Computed values

[r²SCAN] MnGe2 (P4/mmm), spins alternating (001) planes: N(E) within ~0.4 eV of E_F = 0.445 states/eV per atom, max. atomic spin moment m_s = 3.193 Bohr magnetons, E − E_FM (FM-initialized reference) = 14.47 meV per Mn atom
[PBEsol] LuTaO4 (Cmc21): m_h* (harmonic average over directions) = 1.846 mₑ
[SG4] NiRh₂Cu₅ intermetallic (Pmmm): volume = 11.9 A^3/atom
[r²SCAN] LiCa2AgCl6 (R3) (remark: doubtful): m_h* (harmonic average over directions) = 4.036 mₑ